Simulation summary

When an O atom (bonded to 2 In, 1 Ga and 1 Zn; 3.94 Å from the defect) at an O vacancy holding one H (charge -1; as H on metal; the missing O was bonded to 2 In and 1 Zn; nearest metals In at 2.0 Å, In at 2.1 Å, Zn at 2.7 Å, Zn at 3.5 Å and In at 3.6 Å) in a-InGaZnO4 (low density, 5.53 g/cc) is calculated with DFT (r2SCAN) (remark: not checked against measurements; a learned potential made the glass; it may ionize in a larger cell; metals trap two of the electrons, and in HSE06 such forms are almost never as stable as charge +1; without the cell's charged background, about 0.2 eV higher per unit of positive charge; with the core hole its sign may differ), the initial-state O 1s binding-energy shift (relative to its element's mean in the defect-free film) is 0.18 eV and the initial-state O 1s binding-energy shift (relative to the same atom without the defect) is 0.15 eV. When an O atom (bonded to 2 In and 3 Zn; 3.34 Å from the defect) at an O vacancy (charge +2; the missing O was bonded to 3 In and 2 Zn; nearest metals Zn at 2.2 Å, In at 2.4 Å, In at 2.4 Å, Zn at 2.4 Å and In at 2.6 Å) in amorphous In-Zn-O with In:Zn = 1:2 is calculated with DFT (r2SCAN) (remark: not checked against measurements; a learned potential made the glass; without the cell's charged background, about 0.2 eV higher per unit of positive charge; with the core hole its sign may differ), the initial-state O 1s binding-energy shift (relative to its element's mean in the defect-free film) is 0.17 eV and the initial-state O 1s binding-energy shift (relative to the same atom without the defect) is 0.15 eV.